Calculated properties

Calculations on a (100) slab of SrAg₂Te₂ (I4/mmm, No. 139) (8.4 Å film) with GGA-PBEsol yield a calculated band gap of 0.3 eV.